{"formula": "amorphous SiO2 with 4.1 OH per nm²", "case": "bis(cyclopentadienyl)cobalt adsorbed on a full inhibitor layer of (dimethylamino)trimethylsilane (bound by SiMe3(NMe2) + H* → SiC3H9* + C2H7N; 2.8 per nm²), less one molecule per cell,, 1.45 nm² cell, gas at 10 Pa", "xc": "transition-state theory on HSE06-D3(BJ)//r2SCAN+rVV10", "remark": "not checked against measurements; one patch of a glass that a learned potential made; the slab has a lower form; with estimated vibrations", "lg θ_eq for molecular adsorption at 250 °C, with no reactions considered": -5.6}
{"formula": "W(110) (clean surface)", "case": "dicarbonyl(cyclopentadienyl)(ethyl)ruthenium adsorbed, 1.13 nm² surface unit cell, gas-phase pressure of 10 Pa", "xc": "transition-state theory on rev-vdW-DF2//r2SCAN+rVV10", "remark": "this method missed its lab check on desorption", "lg θ_eq for molecular adsorption at 250 °C, with no reactions considered": 0.0}
{"formula": "Cu2O(100) with 5.6 bridging OH/nm² (model of native copper oxide)", "case": "bis(ethylcyclopentadienyl)ruthenium adsorbed on a full inhibitor layer of butanethiol (bound by BuSH + OH* → C4H9S* + H2O; 5.6 per nm²), less one molecule per cell,, 1.43 nm² surface unit cell, gas-phase pressure of 10 Pa", "xc": "transition-state theory on HSE06-D3(BJ)//r2SCAN+rVV10", "remark": "not checked against measurements; with estimated vibrations", "lg θ_eq for molecular adsorption at 250 °C, with no reactions considered": -8.7}
{"formula": "amorphous Al2O3 with 7.2 F per nm²", "case": "MoF6 adsorbed, 1.11 nm² cell, gas at 10 Pa", "xc": "transition-state theory on ωB97M-V//r2SCAN+rVV10", "remark": "not checked against measurements; a lower, reacted state exists; includes a rearrangement of the surface; one patch of a glass that a learned potential made; the slab has a lower form", "lg θ_eq for molecular adsorption at 250 °C, with no reactions considered": 0.0}
{"formula": "amorphous Si3N4 with 4.3 NH2 and 4.3 NH per nm², carrying the product of Mo(cht)(CO)3 → Mo(cht)(CO)2* + CO", "case": "H2 adsorbed, 1.16 nm² cell, gas at 10 Pa", "xc": "transition-state theory on r2SCAN+rVV10", "remark": "not checked against measurements; one patch of a glass that a learned potential made; the slab has a lower form", "lg θ_eq for molecular adsorption at 250 °C, with no reactions considered": -8.0}
{"formula": "amorphous HfO2 surface with an OH density of 6.7 nm⁻²", "case": "bis(ethylcyclopentadienyl)ruthenium adsorbed on a full inhibitor layer of 3-hexyne (bound by hexyne + H* → C6H11*; 2.5 per nm²), 1.19 nm² surface unit cell, gas-phase pressure of 10 Pa", "xc": "transition-state theory on rev-vdW-DF2//r2SCAN+rVV10", "remark": "not checked against measurements; one patch of a glass that a learned potential made; with estimated vibrations", "lg θ_eq for molecular adsorption at 250 °C, with no reactions considered": -8.8}
{"formula": "amorphous InGaZnO4 surface with an OH density of 6.9 nm⁻²", "case": "bis(ethylcyclopentadienyl)ruthenium adsorbed on a full inhibitor layer of butanethiol (bound by BuSH + OH* → C4H9S* + H2O; 5.2 per nm²), 1.16 nm² surface unit cell, gas-phase pressure of 10 Pa", "xc": "transition-state theory on rev-vdW-DF2//r2SCAN+rVV10", "remark": "not checked against measurements; one patch of a glass that a learned potential made; the slab has a lower form; with estimated vibrations", "lg θ_eq for molecular adsorption at 250 °C, with no reactions considered": -9.1}
{"formula": "Cu(111) (clean surface)", "case": "FC6H4NH2 adsorbed, 0.88 nm² surface unit cell, gas-phase pressure of 10 Pa", "xc": "transition-state theory on optB88-vdW//r2SCAN+rVV10", "remark": "not checked against measurements", "lg θ_eq for molecular adsorption at 250 °C, with no reactions considered": -4.6}
{"formula": "Ru(0001) (clean surface)", "case": "Hf(NO3)4 adsorbed on a full inhibitor layer of butanethiol (bound by BuSH → C4H9S* + ½ H2; 5.7 per nm²), less one molecule per cell,, 1.57 nm² surface unit cell, gas-phase pressure of 10 Pa", "xc": "transition-state theory on rev-vdW-DF2//r2SCAN+rVV10", "remark": "not checked against measurements; the adsorbed precursor is ionized, so this holds only at about one per cell; with estimated vibrations", "lg θ_eq for molecular adsorption at 250 °C, with no reactions considered": -5.2}
{"formula": "Mo(110) (clean surface)", "case": "MoCl5 adsorbed on a full inhibitor layer of acetic acid (bound by AcOH → C2H3O* + O* + ½ H2; 3.9 per nm²), 1.54 nm² surface unit cell, gas-phase pressure of 10 Pa", "xc": "transition-state theory on optB88-vdW//r2SCAN+rVV10", "remark": "not checked against measurements; with estimated vibrations", "lg θ_eq for molecular adsorption at 400 °C, with no reactions considered": -0.3}
{"formula": "Si(110), with one H on each top Si atom", "case": "PCl3 adsorbed, 1.25 nm² cell, gas at 10 Pa", "xc": "transition-state theory on HSE06-D3(BJ)//r2SCAN+rVV10", "remark": "not checked against measurements", "lg θ_eq for molecular adsorption at 250 °C, with no reactions considered": -8.6}
{"formula": "Pt(111) (clean surface)", "case": "tetrakis(dimethylamido)hafnium adsorbed on a full inhibitor layer of trimethoxy(propyl)silane (bound by Si(nPr)(OMe)3 → SiC6H15O3* + ½ H2; 1.8 per nm²), 1.67 nm² surface unit cell, gas-phase pressure of 10 Pa", "xc": "transition-state theory on r2SCAN+rVV10", "remark": "not checked against measurements; with estimated vibrations", "lg θ_eq for molecular adsorption at 250 °C, with no reactions considered": -9.0}